{"formula": "Mn₃SnN antiperovskite", "xc": "r2SCAN meta-GGA", "manganese 3d density of states at the Fermi energy per eV per manganese atom": 0.35, "tin 5s density of states at the Fermi energy per eV per tin atom": 0.031, "tin 5p density of states at the Fermi energy per eV per tin atom": 0.31, "nitrogen 2p density of states at the Fermi energy per eV per nitrogen atom": 0.071}
{"formula": "Y₅Sb₃", "sg": "P6₃/mcm, no. 193", "xc": "r2SCAN+rVV10", "yttrium 4d density of states at the Fermi energy per eV per yttrium atom": 0.86, "antimony 5s density of states at the Fermi energy per eV per antimony atom": 0.006, "antimony 5p density of states at the Fermi energy per eV per antimony atom": 0.071}
{"formula": "Er₄Pt₉Al₂₄", "sg": "P1̄, no. 2", "xc": "r2SCAN meta-GGA", "erbium 5d density of states at the Fermi energy per eV per erbium atom": 0.39, "platinum 5d density of states at the Fermi energy per eV per platinum atom": 0.089, "aluminum 3p density of states at the Fermi energy per eV per aluminum atom": 0.14}
{"formula": "La₃ON₂", "sg": "P3̄m1, no. 164", "xc": "r2SCAN meta-GGA", "lanthanum 5d density of states at the Fermi energy per eV per lanthanum atom": 0.34, "lanthanum 4f density of states at the Fermi energy per eV per lanthanum atom": 0.051, "nitrogen 2p density of states at the Fermi energy per eV per nitrogen atom": 0.037, "oxygen 2p density of states at the Fermi energy per eV per oxygen atom": 0.024}
{"formula": "Cu₅In₂S₇", "sg": "C2, no. 5", "xc": "r2SCAN meta-GGA", "copper 3d density of states at the Fermi energy per eV per copper atom": 0.70, "indium 5s density of states at the Fermi energy per eV per indium atom": 0.015, "indium 5p density of states at the Fermi energy per eV per indium atom": 0.054, "sulfur 3p density of states at the Fermi energy per eV per sulfur atom": 0.60}
{"formula": "CaPd3Bi2", "sg": "C2/m", "xc": "r2SCAN meta-GGA", "calcium 3d density of states at the Fermi energy per eV per calcium atom": 0.25, "palladium 4d density of states at the Fermi energy per eV per palladium atom": 0.26, "bismuth 6s density of states at the Fermi energy per eV per bismuth atom": 0.044, "bismuth 6p density of states at the Fermi energy per eV per bismuth atom": 0.52}
{"formula": "La₂PdPt₃As₄", "sg": "P4̄m2, no. 115", "xc": "r2SCAN meta-GGA", "lanthanum 5d density of states at the Fermi energy per eV per lanthanum atom": 0.23, "lanthanum 4f density of states at the Fermi energy per eV per lanthanum atom": 0.070, "palladium 4d density of states at the Fermi energy per eV per palladium atom": 0.25, "platinum 5d density of states at the Fermi energy per eV per platinum atom": 0.19, "arsenic 4s density of states at the Fermi energy per eV per arsenic atom": 0.024, "arsenic 4p density of states at the Fermi energy per eV per arsenic atom": 0.23}
{"formula": "Zr₅BBi₃", "sg": "P6₃/mcm, no. 193", "xc": "r2SCAN meta-GGA", "zirconium 4d density of states at the Fermi energy per eV per zirconium atom": 0.48, "boron 2p density of states at the Fermi energy per eV per boron atom": 0.10, "bismuth 6s density of states at the Fermi energy per eV per bismuth atom": 0.015, "bismuth 6p density of states at the Fermi energy per eV per bismuth atom": 0.056}
{"formula": "C15 Laves phase CeMg₂", "sg": "Fd3̄m, no. 227", "xc": "r2SCAN meta-GGA", "cerium 5d density of states at the Fermi energy per eV per cerium atom": 1.46, "cerium 4f density of states at the Fermi energy per eV per cerium atom": 0.56}
{"formula": "BaYNiTe3", "sg": "C2/m", "xc": "r2SCAN+rVV10", "barium 5d density of states at the Fermi energy per eV per barium atom": 0.041, "yttrium 4d density of states at the Fermi energy per eV per yttrium atom": 0.13, "nickel 3d density of states at the Fermi energy per eV per nickel atom": 1.02, "tellurium 5s density of states at the Fermi energy per eV per tellurium atom": 0.003, "tellurium 5p density of states at the Fermi energy per eV per tellurium atom": 0.11}
{"formula": "SrAg₄In₈", "sg": "I4/mmm, no. 139", "xc": "r2SCAN meta-GGA", "strontium 4d density of states at the Fermi energy per eV per strontium atom": 0.30, "silver 4d density of states at the Fermi energy per eV per silver atom": 0.048, "indium 5s density of states at the Fermi energy per eV per indium atom": 0.11, "indium 5p density of states at the Fermi energy per eV per indium atom": 0.26}
{"formula": "LiZn₁₃", "sg": "Fm3̄c, no. 226", "xc": "r2SCAN meta-GGA", "zinc 3d density of states at the Fermi energy per eV per zinc atom": 0.002}